Calculated properties

Task: estimate the r²SCAN+D3(BJ) result for BeCdGeSO3 [P1] (remark: doubtful: it includes the strain energy of another functional's geometry).
Answer: energy of mixing from BeCdGeO4 and BeCdGeS4 in the I-4 structure 7.048 meV/atom